{"compound": "(110) Sr3Au2Sn surface", "space_group": "P4/mmm", "system": "t_film = 10.7 Å", "method": "DFT-PBEsol", "work function [eV]": 2.74}
{"compound": "(311) WRh3 surface", "space_group": "Pm-3m", "system": "t_film = 10.4 Å", "method": "DFT (r2SCAN)", "work function [eV]": 4.52}
{"compound": "(0001) Pd surface", "space_group": "R-3m", "system": "t_film = 13.6 Å", "method": "rVV10", "work function [eV]": 5.52, "experiment": "Pd (Fm-3m): work function 5 eV (photoelectric)"}
{"compound": "Ti3Ir2Ge3", "space_group": "P-62m", "system": "(10-10) surface, 18.3 Å film", "method": "DFT (r2SCAN)", "work function [eV]": 4.64}
{"compound": "ScVO3", "space_group": "R-3", "system": "(11-20) surface, 7.7 Å film", "method": "DFT-PBEsol", "work function [eV]": 3.66}
{"compound": "Mg3ZrCu4", "space_group": "R-3m", "system": "(10-10) surface, 3.8 Å film", "method": "hybrid DFT (HSE06)", "work function [eV]": 3.37}
{"compound": "(11-20) LaAuAs surface", "space_group": "P6_3/mmc", "system": "t_film = 8.8 Å", "method": "DFT-PBEsol", "work function [eV]": 3.92}
{"compound": "(010) Sr2ZnGeN surface", "space_group": "P2_1/m", "system": "t_film = 5.6 Å", "method": "hybrid DFT (HSE06)", "work function [eV]": 2.59}